Simulation summary

According to r2SCAN meta-GGA, Mg3GaN (#221) has a mass per unit volume of 3.38 g/cm³, a ΔE vs. competing phases of 91 meV per atom, a cohesive energy per atom of 3.01 eV per atom and an electronic density of states at the Fermi level N(E_F) of 0.27 per eV per atom. According to r2SCAN meta-GGA, Mo15Se19 (#167) has a mass per unit volume of 6.15 g/cm³, a ΔE vs. competing phases of 49 meV per atom, a cohesive energy per atom of 4.48 eV per atom and an electronic density of states at the Fermi level N(E_F) of 0.49 per eV per atom. According to r2SCAN+U+rVV10, Cu8V7ReO32 (#8) has a mass per unit volume of 5.02 g/cm³ and a ΔE vs. competing phases of 117 meV per atom. At the r2SCAN meta-GGA level, tetra-auricupride (CuAu) shows a mass per unit volume of 14.89 g/cm³, a ΔE vs. competing phases of -7 meV per atom, a cohesive energy per atom of 3.71 eV per atom and an electronic density of states at the Fermi level N(E_F) of 0.28 per eV per atom. When CuAu (tetra-auricupride, P4/mmm) is measured, the density is 15.03 g/cm³. According to r2SCAN+rVV10, Sc3Ga5 (#62) has a mass per unit volume of 5.62 g/cm³, a ΔE vs. competing phases of -17 meV per atom, a cohesive energy per atom of 4.15 eV per atom and an electronic density of states at the Fermi level N(E_F) of 0.46 per eV per atom. At the r2SCAN meta-GGA level, Y2Ni2In (P4/mbm) shows a mass per unit volume of 6.82 g/cm³, a ΔE vs. competing phases of 35 meV per atom, a cohesive energy per atom of 4.49 eV per atom and an electronic density of states at the Fermi level N(E_F) of 0.64 per eV per atom. At the optB86b-vdW level, ScSe2S (Cmcm) shows a mass per unit volume of 4.86 g/cm³, a ΔE vs. competing phases of 56 meV per atom and an electronic density of states at the Fermi level N(E_F) of 0.15 per eV per atom. According to r2SCAN+rVV10, fluoborite (Mg3(BO3)F3) has a mass per unit volume of 3.05 g/cm³, a ΔE vs. competing phases of -18 meV per atom and a cohesive energy per atom of 5.68 eV per atom. Experiment gives Mg3(BO3)F3 (P63/m) a density of 2.98 g/cm³ (fluoborite, natural mineral).